Computed values

When a neutral Nb interstitial in Nb10Sn7 (P-31m) (34-atom cell) is calculated with DFT (r2SCAN), the maximum change in position of a host atom is 0.325 Å.
We ran DFT (r2SCAN) on a neutral B interstitial in BaSi6 (Cmcm) (28-atom cell) and found that its maximum change in position of a host atom is 0.251 Å.
When a neutral interstitial Cu atom in In<sub>6</sub>PAs<sub>5</sub> (R3) (24 atoms/cell) is calculated with DFT (r2SCAN), the maximum change in position of a host atom is 0.087 Å.
When a neutral interstitial He atom in ordered ScTe<sub>0.5</sub>Se<sub>0.5</sub> (P-6m2) (36 atoms/cell) is calculated with DFT (r2SCAN), the maximum change in position of a host atom is 0.095 Å.
We ran DFT (r2SCAN) on a neutral native Ca interstitial in Ca<sub>4</sub>RhAg<sub>3</sub> (R-3m) (32 atoms/cell) and found that its maximum change in position of a host atom is 1.698 Å.
We ran DFT (r2SCAN) on a neutral interstitial B atom in MnFe<sub>5</sub>Co<sub>6</sub> (Immm) (24 atoms/cell) and found that its maximum change in position of a host atom is 0.308 Å.
We ran DFT (r2SCAN) on a neutral native Au interstitial in BaMg<sub>2</sub>Au<sub>2</sub> (I4/mmm) (25 atoms/cell) and found that its maximum change in position of a host atom is 0.661 Å.
We ran DFT (r2SCAN) on a neutral Cr interstitial in TaCr3S8 (R-3m) (24-atom cell) and found that its maximum change in position of a host atom is 0.108 Å.
We ran DFT (r2SCAN) on a neutral native Cd interstitial in Cd<sub>7</sub>Se<sub>6</sub>Te (R3m) (42 atoms/cell) and found that its maximum change in position of a host atom is 0.237 Å.
When a neutral interstitial Li atom in Lu<sub>6</sub>RuO<sub>12</sub> (R-3) (38 atoms/cell) is calculated with DFT (r2SCAN), the maximum change in position of a host atom is 0.182 Å.
When a neutral Cu interstitial in Zr2TiS6 (P-3m1) (36-atom cell) is calculated with r2SCAN+D3(BJ), the maximum change in position of a host atom is 0.109 Å.
When a neutral He interstitial in YbIn (Pm-3m) (32-atom cell) is calculated with DFT (r2SCAN), the maximum change in position of a host atom is 0.162 Å.
We ran DFT (r2SCAN) on a neutral interstitial H atom in Ba<sub>2</sub>TlNbO<sub>6</sub> (R-3) (30 atoms/cell) and found that its maximum change in position of a host atom is 0.571 Å.
We ran r2SCAN+rVV10 on a neutral interstitial H atom in WMo<sub>2</sub>Se<sub>2</sub>Te<sub>4</sub> (P-6m2) (36 atoms/cell) and found that its maximum change in position of a host atom is 0.096 Å.
We ran DFT (PBEsol) on a neutral interstitial He atom in RbAgInCl<sub>6</sub> (C2) (27 atoms/cell) and found that its maximum change in position of a host atom is 0.048 Å.
When a neutral interstitial Li atom in Y<sub>6</sub>VO<sub>12</sub> (R-3) (38 atoms/cell) is calculated with DFT (r2SCAN), the maximum change in position of a host atom is 0.266 Å.